First-principles data

Within DFT-PBEsol, HfPdCo in I4mm is found to have a polycrystalline longitudinal sound velocity of 4.307 km/s, a polycrystalline shear wave velocity of 1.931 km/s and a Debye temperature ΘD from the average sound velocity of 262.3 K.